Simulation summary

We ran r²SCAN on bcc Mo(100) with one adsorbed Ru atom per cell (159 Å² surface cell) (remark: the bare face reconstructs in this cell) and found that its average interfacial Mo-Ru bond length (added atoms to substrate) is 2.58 Å.